Simulation summary

Compound  Symmetry  System  Method  Film refractive index at 310 nm  k_film(310 nm)
V2Nb7O10  P4/mmm, #123  gap: HSE06, wavelength: 310, period: 100, width: 30, height: 150  r2SCAN+U, with independent particles  2.09  1.67